{"formula": "wurtzite GaN", "sg": "P63mc", "case": "As on N's site next to a vacancy of Ga, charge -2, spin 1/2, about Cs symmetry, nucleus: Ga with 4 N at 1.87 to 2.00 Å, 3.93 Å from the atom with the most spin, mean of 2 alike", "xc": "PBEsol on HSE06 geometries", "remark": "the isotropic part lacks core polarization", "isotropic hf interaction constant a of ⁶⁹Ga [MHz]": -13.2, "axial hyperfine coupling constant b of ⁶⁹Ga (with A∥ = a + 2b) [MHz]": 1.38}
{"formula": "monoclinic Ga2O3", "case": "complex formed by Ge substituting for Ga and a Ga-site vacancy, charge -1, spin 1/2, on the Ga site with 4 O at a mean 1.84 Å and the Ga site with 4 O at a mean 1.84 Å, about Cs symmetry, nucleus: Ga with 4 O at 1.84 Å, 4.23 Å from the atom with the most spin", "xc": "DD-PBE0 on HSE06 geometries", "remark": "this charge is never the stable one; the isotropic part lacks core polarization", "isotropic hf interaction constant a of ⁶⁹Ga [MHz]": 6.92, "axial hyperfine coupling constant b of ⁶⁹Ga (with A∥ = a + 2b) [MHz]": 3.17}